{"formula": "low-density a-InGaZnO₄ model with ρ = 5.53 g·cm⁻³", "case": "O atom (bonded to 3 Ga and 1 Zn at 1.92 to 2.14 Å), defect-free, melt-quenched sample 7", "xc": "r2SCAN with semicore states", "remark": "such values missed their lab check; a learned potential made the glass", "quadrupole coupling C_Q of ¹⁷O [MHz]": 4.29}
{"formula": "In-Ga-Zn oxide (amorphous, 2:1:3 metal atomic ratio)", "case": "In atom (bonded to 6 O; to 5 O without the defect; 3.23 Å from the defect) at interstitial H (charge +1; as a hydroxyl; nearest metals Zn at 2.4 Å, Zn at 2.4 Å, In at 2.7 Å, In at 2.8 Å and In at 2.8 Å)", "xc": "r2SCAN", "remark": "not checked against measurements; a learned potential made the glass; without the cell's charged background, about 0.2 eV higher per unit of positive charge; with the core hole its sign may differ", "initial-state In 1s binding-energy shift (relative to its element's mean in the defect-free film) [eV]": -0.08, "initial-state In 1s binding-energy shift (relative to the same atom without the defect) [eV]": -0.01}